DFT results

Task: estimate the PBEsol result for Sr4Mn3ReSi4 (I-42m).
Answer: magnetization M 0.6 μ_B/atom

Q: What does r2SCAN give for a (100) slab of Ga2Pt2Ca (P4/nmm, #129) (8.2 Å film)?
A: The γ_surf is 1.2 J/m^2.